The etch step (*Ge)2(*GeH)SiH + HCl(g) → (*Ge)(*GeH)SiHCl + *GeH (HCl breaking the Si-Ge back bond; Ge in place of three of the site's Si neighbours) on Si(100)-(2×1):H with one H on each dimer atom (surface unit cell of 1.18 nm²) was studied in HSE06-D3(BJ)//r²SCAN+rVV10 (remark: not checked against measurements), where its reactant adsorption energy before reaction (negative means binding) equals -0.22 eV and its lowest reaction energy found among the sites, separated reactants to product equals -0.09 eV. The reaction Zr-O-H* + HfCl4 → Zr-O-HfCl3* + HCl (next cycle's ligand exchange; following O-H* + ZrCl4 → O-ZrCl3* + HCl and then O-ZrCl3* + H2O → O-ZrCl2(OH)* + HCl and then O-ZrCl2(OH)* + H2O → O-ZrCl(OH)2* + HCl and then O-ZrCl(OH)2* + H2O → O-Zr(OH)3* + HCl; the grafted Zr is bonded to one O and one OH of the surface) on OH-terminated α-cristobalite SiO₂(101), 4.9 single SiOH/nm² (surface cell area 1.63 nm²) was studied in HSE06-D3(BJ)//r²SCAN+rVV10 (remark: not checked against measurements), where its reactant adsorption energy (negative if bound) equals -2.09 eV, its energy of reaction between isolated reactants and isolated products equals -0.73 eV, its reaction energy at the most stable site found, from separated reactants to separated products equals -0.79 eV, its energy change from separated reactants to products still adsorbed on the surface equals -0.84 eV and its desorption energy of the volatile product equals 0.12 eV. Within HSE06-D3(BJ)//r²SCAN+rVV10 with a ωB97M-V cluster correction, the etch step F2(g) → F (on a further Ge) + F (on a further Si), with the surface's Ge-Si parted (the first reaction of F2 near the Si-Ge back bond of (*Ge)SiF3; once the site has reacted with 2 F2) on F-terminated Si₀.₅Ge₀.₅(100)-(2×1) surface with one F per dimer atom (at a site where one Ge atom starts bonded to Si at 2.36, Ge at 2.43, Ge at 2.44, Ge at 2.45 Å, 1.22 nm² cell) (remark: not checked against measurements; one random arrangement of the alloy) is found to have a reactant adsorption energy before reaction (negative means binding) of -0.08 eV and a reaction energy from the separated reactants to the product of -7.70 eV. The reaction SiH2Cl2(g) + H* → SiHCl2* + H2(g) (exchange with a surface group; the two bonds swap partners) at a surface Ge atom on H-covered Ge(001)-2×1 (2.56 nm² cell) was studied in rev-vdW-DF2//r²SCAN+rVV10 (remark: not checked against measurements), where its reactant adsorption energy (negative if bound) equals -0.24 eV, its energy of reaction between isolated reactants and isolated products equals -0.46 eV, its energy change from separated reactants to products still adsorbed on the surface equals -0.51 eV and its desorption energy of the volatile product equals 0.05 eV.